Calculated properties

Calculations on the reactant complex of the gas-phase abstraction MoO2(acac)2 + H → MoO2(CH3C(O)CHC(CH2)O)(acac) + H2 (doublet; acac: acetylacetonate) with ωB97X-D3(BJ) yield an entropy difference ΔS vs. free reactants (298 K, 1 bar) of -61.4 J/(mol K), a Hirshfeld charge of the first reactant fragment of -0.02 e and an excess of spin-up over spin-down electrons on the first reactant's atoms of 0.04. With ωB97X-D3(BJ), we obtain for an intermediate along the PtCl2(CO)2 + Si2H6 → Pt(SiH3)Cl(CO)2 + SiH3Cl silylation pathway in the gas phase (singlet state, reacting bonds present: old Pt–Cl and new Pt–Si only) an entropy difference ΔS vs. free reactants (298 K, 1 bar) of -147.1 J/(mol K), a r_Pt–Si (extra reactant–reactant bond) of 2.37 Å, a MBO(Pt–Si) for the additional bond between reactants 1 and 2 of 0.73, a r_Cl–Si (extra reactant–reactant bond) of 4.80 Å, a MBO(Cl–Si) for the additional bond between reactants 1 and 2 of 0.15 and a Hirshfeld charge of the first reactant fragment of 0.04 e. Calculations on the reactant complex of the gas-phase reaction Hf(N(CH3)2)3Cp + Si(OH)(NH2)3 → Hf(OSi(NH2)3)(N(CH3)2)3 + CpH (singlet; second reactant: a molecular model of a silanol on nitride; surface modeled: silicon nitride) with ωB97X-D3(BJ) yield an entropy difference ΔS vs. free reactants (298 K, 1 bar) of -198.9 J/(mol K) and a Hirshfeld charge of the first reactant fragment of 0.08 e. With ωB97X-D3(BJ), we obtain for the GaHF2···BH2F product complex formed by gas-phase ligand exchange between GaF3 and BH3 (calculated as a singlet) an entropy difference ΔS vs. free reactants (298 K, 1 bar) of -142.4 J/(mol K), a r_F–B (extra reactant–reactant bond) of 1.54 Å, a MBO(F–B) for the additional bond between reactants 1 and 2 of 0.63 and a Hirshfeld charge of the first reactant fragment of 0.09 e. Calculations on the reactant complex of the gas-phase reaction Al(CH3CH(CH3)O)(CH3)2 + HOSiH2OSiH2OH → Al(OSiH2OSiH2OH)(CH3CH(CH3)O)(CH3) + CH4 (singlet; path: direct proton transfer from the second OH; second reactant: a molecular model of a pair of neighbouring silanols; surface modeled: silica) with ωB97X-D3(BJ) yield an entropy difference ΔS vs. free reactants (298 K, 1 bar) of -220.2 J/(mol K), a r_O–Si (extra reactant–reactant bond) of 1.92 Å, a MBO(O–Si) for the additional bond between reactants 1 and 2 of 0.53 and a Hirshfeld charge of the first reactant fragment of 0.02 e. With ωB97X-D3(BJ), we obtain for the CrO2(CH3)Cl···Al(CH3)2Cl product complex formed by gas-phase ligand exchange between CrO2Cl2 and Al(CH3)3 (calculated as a singlet) an entropy difference ΔS vs. free reactants (298 K, 1 bar) of -164.1 J/(mol K), a r_O–Al (extra reactant–reactant bond) of 1.99 Å, a MBO(O–Al) for the additional bond between reactants 1 and 2 of 0.41 and a Hirshfeld charge of the first reactant fragment of -0.09 e. Calculations on the prereaction complex for the ligand exchange InF3(g) + SiH2Cl2(g) → InClF2(g) + SiH2ClF(g) (calculated as a singlet) with ωB97X-D3(BJ) yield an entropy difference ΔS vs. free reactants (298 K, 1 bar) of -147.9 J/(mol K) and a Hirshfeld charge of the first reactant fragment of -0.16 e. With ωB97X-D3(BJ), we obtain for the post-reaction complex in the gas-phase reaction of CH3CH2OH with Si(OCH3)(OSiH3)3 to give Si(OH)(OSiH3)3 and CH3CH2OCH3 (singlet; second reactant: a molecular model of a methoxy group; surface modeled: silica) an entropy difference ΔS vs. free reactants (298 K, 1 bar) of -185.8 J/(mol K) and a Hirshfeld charge of the first reactant fragment of 0.17 e. With ωB97X-D3(BJ), we obtain for the Zr(C2H5)F3···Al(C2H5)2F product complex formed by gas-phase ligand exchange between ZrF4 and Al(C2H5)3 (calculated as a singlet) an entropy difference ΔS vs. free reactants (298 K, 1 bar) of -167.8 J/(mol K), a r_F–Al (extra reactant–reactant bond) of 1.82 Å, a MBO(F–Al) for the additional bond between reactants 1 and 2 of 0.58 and a Hirshfeld charge of the first reactant fragment of -0.14 e. Calculations on the product complex of the gas-phase reaction H2O + SiF(OSiH3)3 → HF + Si(OH)(OSiH3)3 (singlet; second reactant: a molecular model of a fluoride; surface modeled: silica) with ωB97X-D3(BJ) yield an entropy difference ΔS vs. free reactants (298 K, 1 bar) of -132.3 J/(mol K) and a Hirshfeld charge of the first reactant fragment of 0.09 e. With ωB97X-D3(BJ) (ωB97X-V for some structures), we obtain for the entrance complex for the RuF4 + HF abstraction channel of the gas-phase H + RuF5 reaction (quintet) an entropy difference ΔS vs. free reactants (298 K, 1 bar) of -102.6 J/(mol K). With ωB97X-D3(BJ), we obtain for the reactant complex of the gas-phase reaction SiCl(CH3)3 + Si(O)(OSiH3)2 → Si(CH3)3(OSiCl(OSiH3)2) (singlet; second reactant: a molecular model of a silanone, which is an Si=O; surface modeled: silica) an entropy difference ΔS vs. free reactants (298 K, 1 bar) of -170.9 J/(mol K) and a Hirshfeld charge of the first reactant fragment of 0.29 e. Calculations on an intermediate of the gas-phase silylation Ir(CH2CHCH2)(CO)3 + Si2H6 → Ir(SiH3)(CO)3 + SiH3CH2CHCH2 (singlet, whose only reacting bonds are the old Ir-C and the new Ir-Si) with ωB97X-D3(BJ) yield an entropy difference ΔS vs. free reactants (298 K, 1 bar) of -156.4 J/(mol K), a r_Ir–Si (extra reactant–reactant bond) of 2.41 Å, a MBO(Ir–Si) for the additional bond between reactants 1 and 2 of 0.70 and a Hirshfeld charge of the first reactant fragment of 0.17 e. With ωB97X-D3(BJ), we obtain for the RhCl(CO)2···HCOOH precursor complex on the gas-phase protolysis pathway to Rh(HCOO)(CO)2 + HCl (calculated as a singlet) an entropy difference ΔS vs. free reactants (298 K, 1 bar) of -177.4 J/(mol K) and a Hirshfeld charge of the first reactant fragment of -0.07 e. With ωB97X-D3(BJ), we obtain for the product complex of the gas-phase protolysis Al(N(CH3)2)3 + HCl → Al(N(CH3)2)2Cl + HN(CH3)2 (singlet) an entropy difference ΔS vs. free reactants (298 K, 1 bar) of -134.9 J/(mol K) and a Hirshfeld charge of the first reactant fragment of 0.13 e. Calculations on an intermediate of the gas-phase ligand exchange Ti(N(CH3)2)4 + AlH(CH3)2 → TiH(N(CH3)2)3 + Al(N(CH3)2)(CH3)2 (2S+1 = 1, both reactant-side and product-side bonds present) with ωB97X-D3(BJ) yield an entropy difference ΔS vs. free reactants (298 K, 1 bar) of -212.3 J/(mol K), a r_Ti–Al (extra reactant–reactant bond) of 2.89 Å, a MBO(Ti–Al) for the additional bond between reactants 1 and 2 of 0.15 and a Hirshfeld charge of the first reactant fragment of 0.16 e.